First-principles data

Calculations on substitutional gallium on the aluminum site (Ga_Al) in Al7BN8 in Cm (an ordered alloy, on the 4b site with 4 N neighbours at a mean 1.90 Å) with r2SCAN meta-GGA (remark: this charge state isn't settled) yield a shortest Ga–N separation, defect charge -2 of 1.89 angstrom and a displacement of Ga from the lattice site in charge state -2 of 0.02 angstrom.